{"formula": "interstitial hydrogen in amorphous tin zinc oxide (Sn:Zn = 1:2)", "case": "site mean, EF set to the CBM, μ = ½E(H2)", "xc": "HSE06 (relaxed in HSE06)", "remark": "a learned potential made the glass; not checked against measurements", "ΔEf (charge +1) [eV]": -0.68}
{"formula": "Ga vacancy (V_Ga) near the heterojunction of pseudomorphic Al0.5Ga0.5N with GaN(0001)", "case": "Ga-polar (0001) GaN/Al0.5Ga0.5N interface 1, 3.6 Å deep in GaN, 4 N neighbours, EF = E_VBM(GaN), referenced to α-Ga", "xc": "HSE06", "remark": "one site in one model; a hybrid's energy for a metal is a doubtful reference; not checked against measurements", "ΔEf, charge state 0 [eV]": 7.83, "ΔEf, charge state -1 [eV]": 9.22, "ΔEf, charge state -2 [eV]": 11.03, "ΔEf, charge state -3 [eV]": 13.24}